Simulation summary

At the r²SCAN level, CuSnTeO6 (C2/c, monoclinic) shows an energy of formation of -1.16 eV per atom.
At the HSE06 level, C22H8F8I4 (P-1, triclinic) shows a computed least direct gap of 3.88 eV, a computed band gap with spin-orbit coupling of 3.81 eV and a computed least direct gap with spin-orbit coupling of 3.88 eV.
At the r2SCAN+rVV10 level, HfTe2 (R-3m, rhombohedral) shows a permittivity at 633 nm (ε1) of -3.5 and a permittivity at 633 nm (ε2) of 11.
According to r²SCAN, Sc2Ni6C (Fm-3m) has a field gradient Vzz (Sc) of 0.00 ×10²¹ V/m², a field gradient Vzz (Ni) of -0.75 ×10²¹ V/m², a field gradient's asymmetry (Ni) of 0.00, a quadrupole coupling size (Ni) of 2.95 MHz, a highest NQR line (Ni) of 1.48 MHz and a field gradient Vzz (C) of 0.00 ×10²¹ V/m².